First-principles data

orthorhombic MnSn2S4 in Imma, no. 74 was studied in r²SCAN + spin-orbit coupling, where its magnetic anisotropy constant equals 0.044 MJ/m³, its magnetic anisotropy energy equals 0.044 meV per magnetic atom, its magnetic anisotropy field equals 0.35 T, its magnetic hardness parameter equals 0.75 and its bound on the energy product equals 20 kJ/m³.